{"compound": "tetragonal K₅PdAgO₂ (potassium palladium silver oxide)", "space_group": "P4/mmm, no. 123", "system": "+2% uniaxial strain along [001]", "method": "HSE06 hybrid DFT", "lattice parameter a [angstrom]": 5.333, "c lattice constant [angstrom]": 9.480, "volumetric mass density [g cm⁻³]": 2.721, "average nearest-neighbor distance [angstrom]": 2.594, "shortest center-to-vertex distance in the O coordination polyhedron [angstrom]": 2.079, "maximum distance from O to its first-shell neighbors [angstrom]": 2.079}
{"compound": "HfTa4N4", "space_group": "I4/m", "method": "GGA-PBEsol", "volume per atom [Å3/atom]": 11.5}
{"compound": "orthorhombic C₂H₂N₂O", "space_group": "Pnma, no. 62", "method": "HSE06+D3", "theoretical Eg^dir [eV]": 5.464}
{"compound": "tetragonal CaZn₂O₃ (calcium zinc oxide)", "space_group": "I-4m2, no. 119", "method": "MACE-MPA-0 (machine-learned potential)", "lowest Γ-point phonon frequency excluding acoustic modes (imaginary reported as negative) [cm⁻¹]": 111.4}
{"compound": "tetragonal P₃Cl₁₄Br", "space_group": "I4/m, no. 87", "system": "-3% uniaxial strain along [110], other dimensions held", "method": "GGA-PBEsol", "remark": "doubtful", "hole conductivity effective mass (directional harmonic mean) [m_0]": 2.416}
{"compound": "Hf2PtNiSi2", "space_group": "R3m", "method": "GGA-PBEsol", "E_form [eV/atom]": -0.91}
{"compound": "tetragonal Ti-Fe-Pt compound Ti₂FePt", "space_group": "P4/mmm, no. 123", "method": "SevenNet-l3i5 (machine-learned potential)", "remark": "doubtful: it relaxed to a cell whose proportions differ from the given one's by over 8%; without LO-TO splitting", "maximum zone-center phonon frequency (no LO-TO splitting) [cm⁻¹]": 242}
{"compound": "PdSe2", "space_group": "C2/c", "method": "RPA@r²SCAN", "total energy relative to the octahedrally coordinated 1T polytype [meV/atom]": -27.69}
{"compound": "SnTiSSe3", "space_group": "Pm", "method": "rev-vdW-DF2", "volume per atom [Å3/atom]": 23.7}
{"compound": "CH3N3O2Se", "space_group": "P-1", "system": "-0.8% biaxial strain in the (010) plane", "method": "mBEEF", "theoretical Eg^dir [eV]": 4.193}
{"compound": "orthorhombic Co-Cu-Al compound Co₅Cu₂Al₇", "space_group": "Cmmm, no. 65", "method": "PET-OMat-S (machine-learned potential)", "bulk elastic modulus [GPa]": 154}
{"compound": "orthorhombic V-Pd compound V₄Pd", "space_group": "Fmmm, no. 69", "system": "at 4 GPa", "method": "r2SCAN meta-GGA", "volume per atom [Å3/atom]": 13.3}
{"compound": "rhombohedral BaSc₂FeO₆ (barium scandium iron oxide)", "space_group": "R-3, no. 148", "method": "GGA-PBEsol", "volume per atom [Å3/atom]": 13.0}
{"compound": "tetragonal In-Ga compound InGa₂", "space_group": "I4/mmm, no. 139", "system": "on the lattice of InSn2", "method": "r2SCAN meta-GGA", "mean density of states in a window of roughly ±0.2 eV centred on EF [states/eV per atom]": 0.493, "avg. Fermi velocity vF [10⁵ m/s]": 9.026, "C11 [GPa]": 8.65, "C12 [GPa]": 2.72, "C13 [GPa]": 2.80, "C33 [GPa]": -5.12}
{"compound": "tetragonal Ti₄CrN₅ (titanium chromium nitride)", "space_group": "I4/mmm, no. 139", "method": "SCAN+rVV10", "theoretical energy gap [eV]": 0.00}
{"compound": "cubic Ta (tantalum metal)", "space_group": "Fd-3m, no. 227", "method": "rMS-RPBEl", "mean density of states in a window of roughly ±0.2 eV centred on EF [states/eV per atom]": 1.072, "ΔE relative to Cccm [meV/atom]": -1.230}
{"compound": "rhombohedral Cu₂VCl₆ (copper vanadium chloride)", "space_group": "R3, no. 146", "method": "rev-vdW-DF2", "magnetization M [μB/atom]": 0.11}
{"compound": "SnPtNi6", "space_group": "P4/mmm", "method": "rSCAN", "magnetization M [μB/atom]": 0.34}
{"compound": "monoclinic Ga₃AlN₃Sb", "space_group": "Pm, no. 6", "method": "optB88-vdW", "mean density of states in a window of roughly ±0.2 eV centred on EF [states/eV per atom]": 0.178}
{"compound": "trigonal Co₂ScO₆ (cobalt scandium oxide)", "space_group": "P-31m, no. 162", "method": "PET-OMat-S (machine-learned potential)", "lowest Γ-point phonon frequency excluding acoustic modes (imaginary reported as negative) [cm⁻¹]": 190.8}
{"compound": "monoclinic Nb₂NiSb (niobium nickel antimonide)", "space_group": "P2₁/m, no. 11", "method": "PET-OMat-S (machine-learned potential)", "volume per atom [Å3/atom]": 17.5}
{"compound": "triclinic ordered Ta₀.₅Nb₀.₅Pt₇", "space_group": "P-1, no. 2", "method": "HSE12s", "theoretical energy gap [eV]": 0.00}
{"compound": "monoclinic Sr₃Ga₂As₄ (strontium gallium arsenide)", "space_group": "C2/m, no. 12", "method": "r2SCAN meta-GGA", "shortest center-to-vertex distance in the As coordination polyhedron [angstrom]": 2.405, "maximum distance from As to its first-shell neighbors [angstrom]": 2.638}
{"compound": "cubic Ba-Pd compound Ba₄Pd", "space_group": "Pm-3m, no. 221", "system": "on the lattice of Ba4Ni", "method": "GGA-PBEsol", "bulk elastic modulus [GPa]": 19}